Calculated properties

Crystal  Space group  System  Theory  Remark  Result
N2H4 adsorbed on the Ru(0001) surface  -  -  rev-vdW-DF2  -  shortest bond from adsorbate N to surface Ru 2.19 Å; N-H bond length within the adsorbate 1.03 Å; N-N bond length within the adsorbate 1.48 Å
HCOOH on the chlorinated rutile TiO2(110) surface carrying 2.6 terminal and 2.6 bridging Cl atoms per nm²  -  coverage 0.87 per nm², intact  r2SCAN+rVV10  -  deformation energy of the surface 0.43 eV; deformation energy of the adsorbate 0.19 eV; interaction energy of the deformed adsorbate and surface -2.12 eV; nonlocal dispersion term of the adsorption energy -0.29 eV; zero-point energy change on adsorption 0.05 eV; highest harmonic wavenumber of the adsorbate 3103 cm-1
β-Si3N4(0001) with 6.0 OH and 6.0 NH per nm²  -  etch step (*N)2(*NH)SiF + HF(g) → (*N)2SiF2···*NH2 (HF adding across the Si-N back bond (to *NH), with a neighbouring group of the surface as the proton's relay), 1.50 nm² cell  r2SCAN+rVV10  one edge is a state of the slab's back; the surface is metastable, as it has a lower form  highest occupied level of the slab (before the step, relative to vacuum) -6.57 eV; lowest unoccupied level of the slab (before the step, relative to vacuum) -1.95 eV
bare (10-10) face of AlN  -  surface N atom (bonded to 3 Al, and to Mg of the adsorbate; 0.1 Å above the adsorbate-free surface's top heavy atom; one of 2 alike) beside intact adsorbed MgCp2, coverage 1.08 per nm²  HSE06 ΔSCF on r2SCAN+rVV10 geometries  its lab check passed, but had no case like this; partly dissociated, with a bond stretched by over 18%  core-level N 1s binding energy (from the vacuum level of the adsorbate-free surface, calibrated to one measured line) 400.82 eV; core-level N 1s binding-energy shift (relative to the substrate's own line) -0.30 eV
isolated neutral Y–In atom pair  -  lowest electronic state found, classical scattering by the repulsive part of the potential, by centre-of-mass energy  scalar-relativistic PBE0  not checked against measurements  momentum-transfer cross section (at 100 eV) 5.26 Å²; momentum-transfer cross section (at 300 eV) 3.25 Å²; momentum-transfer cross section (at 1000 eV) 1.82 Å²; momentum-transfer cross section (at 3000 eV) 0.967 Å²
Ti4P3  I-43d  -  RPBE//rev-vdW-DF2  not checked against measurements  harmonic enthalpy of formation at 298 K (from solid Ti and black phosphorus) -1.139 eV/atom
zircon-type hafnium orthosilicate  -  interstitial P  DFT-r2SCAN  -  distance from the P atom to its nearest neighbour, O (charge +5) 1.50 Å; distance from the P atom to its nearest neighbour, O (charge +3) 1.54 Å; distance from the P atom to its nearest neighbour, O (charge +1) 1.59 Å; distance from the P atom to its nearest neighbour, O (charge -1) 1.89 Å; distance from the P atom to its nearest neighbour, Si (charge -3) 2.13 Å; distance from the P atom to its nearest neighbour, Si (charge -5) 2.12 Å
NiSi(010) (clean surface, Pnma indexing, b = shortest axis)  -  Si atom (in I2Si; bonded to 2 I, and to 2 Si of the surface) of reacted SiI4 (split into I2Si (on Ni and Si) and 2 × I (on Ni and Si)), coverage 0.89 per nm²  r2SCAN+rVV10  the thin slab distorts; the surface is metastable, as it has a lower form; other products may be lower  shortest bond length Si-I 2.55 Å; longest bond length Si-I 2.59 Å; shortest bond length Si-Si (to the surface) 2.29 Å; longest bond length Si-Si (to the surface) 2.33 Å; height above the adsorbate-free surface's top heavy atom 1.6 Å
amorphous indium zinc oxide with an atomic In:Zn ratio of 1:5  -  O atom (neighbours Zn at 1.88 Å (which has 4 O), Zn at 1.93 Å (4 O), In at 2.07 Å (5 O); 3.32 Å from the defect) at an O vacancy (charge 0; the missing O was bonded to 3 In; nearest metals In at 1.8 Å, In at 1.9 Å, In at 2.3 Å, Zn at 3.1 Å and Zn at 3.2 Å)  DFT-r2SCAN  such values missed their lab check; a learned potential made the glass  quadrupole coupling C_Q of ¹⁷O 4.18 MHz; field-gradient asymmetry η 0.55
interstitial O at the Σ3 (111)[1-10] STGB in CsCl-structured RuAl  -  3.24 solute atoms per nm²  PBEsol + Landauer transport  the same calculation in r2SCAN missed its lab check on pure metals' clean boundaries; may not be converged  specific resistance added to the clean boundary's -0.37 fΩ m²; specific resistance 1.13 fΩ m²; mean electron reflection probability 61.0 %; Landauer conductance per area 0.5399 ×10¹⁵ S/m²
Si2H6 adsorbate on the Si termination of TiSi(210) (axis convention b < c < a)  -  -  detailed balance with unit sticking on r2SCAN+rVV10//rev-vdW-DF2  the same calculation in rev-vdW-DF2 missed its lab check on binding energies; an adsorbate has partly split  log10 of the desorption rate constant in s⁻¹ (200 °C) -2.8; log10 of the desorption rate constant in s⁻¹ (300 °C) 0.8; log10 of the desorption rate constant in s⁻¹ (400 °C) 3.3
polar orthorhombic (Pca21) HfO2 with Ce on 6.25% of the cation sites  -  (001) film at -2% biaxial strain, one quasi-random Hf30Ce2O64 cell, uniform polarization reversal through the tetragonal structure  r2SCAN+rVV10  -  mean travel of the anions relative to the cations 0.583 Å; effective charge of an anion over its travel -2.01 e